Calculated properties

Formula  Space group  System  expt.  Method  Formation energy per atom [eV atom⁻¹]
GaHf2O4  #2  -  -  r²SCAN  -3.16
NaCaAgHgAs2  #11  -  -  GGA-PBEsol  -0.51
RhAu3Sb2  P21/m  -  -  r2SCAN+rVV10  -0.10
FeHfZrS5  #14  -  -  HSE06+D3  -1.47
FeSi3P5  #1  -  -  r2SCAN+rVV10  -0.24
VRuRhIr  #47  -  -  r²SCAN  -0.38
MnInAl2  #140  -  -  r²SCAN  0.10
K2AlSiB6  #160  -  -  r²SCAN  0.06
Ru2AgP3  #131  -  -  r2SCAN+rVV10  -0.20
Ba3Ti3O6(BO3)2  #157  NM calculation  -  r2SCAN+rVV10  -3.28
MgCd(SeO3)2  #146  NM calculation  -  r2SCAN+U  -1.44
Cu2TiO3(SeO3)  #57  -  -  r2SCAN+rVV10  -1.54
Mg14AlCr3O6(CO3)14  #146  -  -  r²SCAN  -2.24
V3W5Cu2  #57  -  -  r²SCAN  -0.05
RuTa3S8  #44  -  -  optB86b-vdW  -0.98
Cd4AlPTe4  P21  -  -  r2SCAN+rVV10  -0.50
Y5C3P  #10  -  -  r²SCAN  -0.70
Ni3Mo8N12  #12  -  -  r²SCAN  -0.41
ScInSe3  P-3m1  -  -  r2SCAN+rVV10  -1.28
Mn2Ir  #123  -  -  r²SCAN  -0.34
TiNb4Te2S6  P63/mmc  -  -  r²SCAN  -1.21
AuSiTe  #60  NM calculation  -  r2SCAN+rVV10  -0.12
Ag2GaAlO4  R-3m  -  -  r²SCAN  -1.68
Zn2GeN2  Pc  -  -  r²SCAN  -0.11
dititanium carbide  #134  NM calculation  -  r²SCAN  -0.12
Li2FeF4  #43  -  -  r2SCAN+U  -2.85
CdCr3S4  #31  -  -  r²SCAN  -0.70
Ba2La2NiAs4  #6  -  -  r²SCAN  -1.32
ScZr3N5  #2  -  -  r2SCAN+rVV10  -1.94
TiMoMn4  F-43m  -  -  r²SCAN  0.03
DyAlBr6  #149  -  -  r2SCAN+rVV10  -1.66
copper(I) iodide  #84  -  CuI (F-43m): formation enthalpy = -67.8 kJ/mol (298.15 K)  r²SCAN  -0.21